At the LDA level, SrMg$_{2}$PAs (P3m1, no. 156) shows a formation energy of -1.01 eV/atom.
According to BLYP+D3(BJ), CdIn₂SSe₂Te (P1, no. 1) has a formation energy of -0.58 eV/atom.
According to r²SCAN, Ti$_{5}$Pd (P4/mmm, no. 123) has a formation energy of -0.18 eV/atom.
According to GGA-PBEsol, CsGaSbH (P3m1) has a formation energy of -0.34 eV/atom.
At the r2SCAN+SOC level, ZrTiAg (P4/mmm) shows a formation energy of -0.06 eV/atom.
According to r²SCAN, Hf2NbGe (P4/mmm) has a formation energy of -0.37 eV/atom.
At the PET-OMat-S (machine-learned potential) level, Sn$_{6}$As$_{5}$P (Cm, no. 8) (remark: doubtful: it includes the strain energy of another functional's geometry) shows a formation energy of -0.03 eV/atom.
According to PET-MAD-S 1.6 (machine-learned potential), Mg$_{3}$Hg$_{2}$ZnSe$_{6}$ (P3m1, no. 156) has a formation energy of -0.95 eV/atom.
According to HSE, NbW$_{2}$Mo$_{3}$ (Amm2, no. 38) has a formation energy of -0.04 eV/atom.
According to GGA-PBEsol, SnPbGe$_{2}$CSi$_{3}$ (Pm, no. 6) has a formation energy of 0.36 eV/atom.
According to PET-MAD-S 1.6 (machine-learned potential), HfPt$_{2}$Zn (P4/mmm, no. 123) has a formation energy of -0.89 eV/atom.
At the rSCAN level, CsLaS$_{2}$ (R3m, no. 160) shows a formation energy of -2.14 eV/atom.
According to MACE-MPA-0 (machine-learned potential), PtAuGa (P6$_{3}$/mmc, no. 194) has a formation energy of -0.23 eV/atom.
At the WC level, La3Rh2In3 (P-62m) (remark: doubtful: it includes the strain energy of another functional's geometry) shows a formation energy of -0.62 eV/atom.
According to SCAN, Hf$_{2}$Ti$_{2}$N$_{4}$SO (Amm2, no. 38) has a formation energy of -1.96 eV/atom.
According to LDA, Ta$_{2}$IrCo$_{3}$ (R-3m, no. 166) (remark: doubtful: it includes the strain energy of another functional's geometry) has a formation energy of -0.29 eV/atom.
At the r2SCAN+rVV10 level, MnCoP$_{4}$ (P2/m, no. 10) (remark: doubtful: it includes the strain energy of another functional's geometry) shows a formation energy of -0.50 eV/atom.
At the r²SCAN level, AgAsO$_{3}$ (R-3, no. 148) shows a formation energy of -1.03 eV/atom.
According to optB88-vdW, Cu2Al2SeS3 (C2) has a formation energy of -0.95 eV/atom.
According to PET-OMAD-S (machine-learned potential), Hf$_{3}$VC$_{4}$ (Pm-3m, no. 221) has a formation energy of -0.79 eV/atom.
At the HSE level, RbLiTeBr$_{6}$ (P312, no. 149) shows a formation energy of -1.07 eV/atom.
At the GGA-PBEsol level, Ti2NbMoSi4 (Pmm2) shows a formation energy of -0.45 eV/atom.
According to vdW-DF-cx, Ti2TaNbCu8 (C2/m) (remark: doubtful: it includes the strain energy of another functional's geometry) has a formation energy of -0.06 eV/atom.
According to optB88-vdW, In2GaAlSb4 (Pm) has a formation energy of -0.12 eV/atom.